Calculated properties

AM05 run on MnNiInSn intermetallic (space group F-43m) finished: E_form = 0.34 eV atom⁻¹
BLYP run on PdPtNi2Si4 (palladium platinum nickel silicide) (space group Pm) finished: E_form = -0.32 eV atom⁻¹
PBE run on LaTiAsO6 (space group P312) finished: E_form = -2.56 eV atom⁻¹
r2SCAN run on WMoO6 (tungsten molybdenum oxide) (space group P42_12) (remark: doubtful: it includes the strain energy of another functional's geometry) finished: E_form = -2.18 eV atom⁻¹